Calculated properties

1. monoclinic lanthanum yttrium lutetium oxide (La₂YLuO₆) in Pm: GGA-PBE minimum first-shell distance around La 2.337 Å, longest center-to-vertex distance in the La coordination polyhedron 2.735 Å
2. BaLaBiCl8 in C2: GGA-PBEsol minimum first-shell distance around La 2.837 Å, longest center-to-vertex distance in the La coordination polyhedron 2.887 Å